Simulation summary

We ran MS1 on tetragonal Al<sub>2</sub>GeLaZn (I4mm) and found that its electronic density of states near the Fermi level (within about 0.4 eV) is 0.436 states/eV per atom.

We ran LDA on tetragonal AgIn<sub>3</sub>La (I4mm) and found that its electronic density of states near the Fermi level (within about 0.4 eV) is 0.356 states/eV per atom.

When monoclinic B<sub>6</sub>Co<sub>2</sub>HfTi (C2/m) (2/2 SL) is calculated with vdW-DF2, the electronic density of states near the Fermi level (within about 0.4 eV) is 0.328 states/eV per atom.

When monoclinic ordered Zr<sub>0.5</sub>Ti<sub>0.5</sub>Si<sub>2</sub> (C2/m) (2/2 SL) is calculated with TASK, the electronic density of states near the Fermi level (within about 0.4 eV) is 0.242 states/eV per atom.

When hexagonal LuN<sub>4</sub>Ta<sub>2</sub>Y (P-6m2) (2/2 SL) is calculated with r2SCAN, the electronic density of states near the Fermi level (within about 0.4 eV) is 0.031 states/eV per atom.

When orthorhombic Hf<sub>2</sub>NTi (Cmmm) is calculated with HSE06, the electronic density of states near the Fermi level (within about 0.4 eV) is 0.427 states/eV per atom.

We ran LDA on trigonal Al<sub>3</sub>Cu<sub>2</sub> (P-3m1) and found that its electronic density of states near the Fermi level (within about 0.4 eV) is 0.270 states/eV per atom.

We ran PBEsol on Fe<sub>2</sub>GaNi inverse Heusler alloy and found that its electronic density of states near the Fermi level (within about 0.4 eV) is 0.698 states/eV per atom, its spin polarization near E<sub>F</sub> is -27.18 %, its maximum local spin moment is 2.571 μ_B, its MAE per atom (> 0 for easy axis) is 0.000 meV per atom, its E<sub>MCA</sub>/V (easy axis positive) is 0.000 MJ/m³ and its orbital magnetic moment of the most magnetic element is 0.042 μ_B.

When monoclinic ordered Zr<sub>2</sub>Te<sub>0.5</sub>Se<sub>0.5</sub> (C2/m) is calculated with PBEsol, the electronic density of states near the Fermi level (within about 0.4 eV) is 0.569 states/eV per atom.

We ran vdW-DF-cx on orthorhombic AuBaGa (Pnma) and found that its electronic density of states near the Fermi level (within about 0.4 eV) is 0.511 states/eV per atom.

We ran OFR2 on orthorhombic AuY<sub>2</sub>Zn (Pmma) and found that its electronic density of states near the Fermi level (within about 0.4 eV) is 0.702 states/eV per atom.

When NiSnN2 (I-42d) is calculated with vdW-DF2, the electronic density of states near the Fermi level (within about 0.4 eV) is 0.706 states/eV per atom.

We ran PBEsol on tetragonal AuCuPtTi (I-4m2) and found that its electronic density of states near the Fermi level (within about 0.4 eV) is 0.734 states/eV per atom, its spin polarization near E<sub>F</sub> is 7.83 % and its maximum local spin moment is 0.208 μ_B.

We ran r2SCAN on YbPtPb2 (P4/mmm) (remark: doubtful: two programs disagree under PBEsol) and found that its electronic density of states near the Fermi level (within about 0.4 eV) is 0.426 states/eV per atom.

When tetragonal CGa<sub>2</sub>NY<sub>6</sub> (P4/mmm) (1/1 SL) is calculated with r2SCAN, the electronic density of states near the Fermi level (within about 0.4 eV) is 0.299 states/eV per atom.

We ran r2SCAN on L12 Cu<sub>3</sub>Pt and found that its electronic density of states near the Fermi level (within about 0.4 eV) is 0.424 states/eV per atom.

We ran LDA on cubic BaBiN<sub>3</sub> (Pm-3m) and found that its electronic density of states near the Fermi level (within about 0.4 eV) is 1.032 states/eV per atom.

When 2H-niobium disulfide is calculated with OFR2, the electronic density of states near the Fermi level (within about 0.4 eV) is 0.712 states/eV per atom.

When orthorhombic AuCuHf<sub>2</sub>Sc<sub>4</sub> (Pmmm) (2/2 SL) is calculated with r2SCAN, the electronic density of states near the Fermi level (within about 0.4 eV) is 1.066 states/eV per atom.

When orthorhombic Si<sub>3</sub>Y (Cmcm) is calculated with HSE06, the electronic density of states near the Fermi level (within about 0.4 eV) is 0.281 states/eV per atom.

We ran SOGGA on hexagonal CuGdSi (P6<sub>3</sub>/mmc) and found that its electronic density of states near the Fermi level (within about 0.4 eV) is 0.447 states/eV per atom, its spin polarization near E<sub>F</sub> is 15.77 % and its maximum local spin moment is 6.823 μ_B.

When tetragonal AlNbTaW (P4/mmm) (2/2 SL) is calculated with r2SCAN, the electronic density of states near the Fermi level (within about 0.4 eV) is 0.590 states/eV per atom.

When CoSi (Pnma) is calculated with AM05, the electronic density of states near the Fermi level (within about 0.4 eV) is 0.540 states/eV per atom.

We ran r2SCAN on tetragonal ordered Ba<sub>2</sub>Zn<sub>0.5</sub>Cd<sub>0.5</sub> (P4/nmm) (2/2 SL) and found that its electronic density of states near the Fermi level (within about 0.4 eV) is 0.950 states/eV per atom.